Simulation summary

Within DFT (r2SCAN), the (10-10) surface of SrSn2Se3 (P-3m1) (11.1 Å film) (remark: doubtful: it includes the strain energy of another functional's geometry) is found to have a surface formation energy of 0.41 J/m².
Rb<sub>4</sub>Hg<sub>2</sub>O (010) (C2/m) (6.3 Å thick film) was studied in DFT (PBEsol), where its surface formation energy equals 0.21 J/m².
BaSnO<sub>3</sub> (11-20) (R-3) (11.4 Å thick film) was studied in DFT (PBEsol), where its surface formation energy equals 0.68 J/m².
Within SevenNet-0 (machine-learned potential), Ni<sub>2</sub>HfGe<sub>2</sub> (100) (P4/nmm) (7.5 Å thick film) is found to have a surface formation energy of 1.12 J/m².
The (010) surface of InNbO4 (P2/c) (11.6 Å film) was studied in r2SCAN+SOC, where its surface formation energy equals 0.90 J/m².
Within TM, Ag<sub>3</sub>SiTe<sub>4</sub> (100) (I-42m) (15.4 Å thick film) (remark: doubtful: it includes the strain energy of another functional's geometry) is found to have a surface formation energy of 0.39 J/m².
Within DFT (r2SCAN), TaNiGa (10-10) (P-62m) (5.4 Å thick film) is found to have a surface formation energy of 2.77 J/m².
ScZn<sub>2</sub>Ga<sub>2</sub> (100) (I4/mmm) (3.9 Å thick film) was studied in hybrid DFT (HSE06) (remark: doubtful: it includes the strain energy of another functional's geometry), where its surface formation energy equals 1.15 J/m².
Within HISS, the (100) surface of MgAl2GeO6 (C2/c) (7.9 Å film) (remark: doubtful: it includes the strain energy of another functional's geometry) is found to have a surface formation energy of 0.34 J/m².
Within hybrid DFT (HSE06), MgHg<sub>2</sub>S<sub>3</sub> (010) (Imm2) (18.4 Å thick film) is found to have a surface formation energy of 0.23 J/m².
Within DFT (r2SCAN), Zr<sub>2</sub>TiNb<sub>2</sub>N<sub>5</sub> (110) (I4mm) (6.6 Å thick film) (remark: doubtful: the cell's symmetry or starting geometry may have kept it from a lower structure) is found to have a surface formation energy of 1.45 J/m².
Within hybrid DFT (HSE06), Hf<sub>3</sub>CSb (100) (Cmcm) (5.2 Å thick film) (remark: doubtful: it includes the strain energy of another functional's geometry) is found to have a surface formation energy of 2.25 J/m².